Calculated properties

1. InAlTe3 in P21/m: SCAN0 calculated band gap 1.90 eV
2. Ta2TiWSi4 in Pmm2: DFT (r2SCAN) formation energy -0.24 eV/atom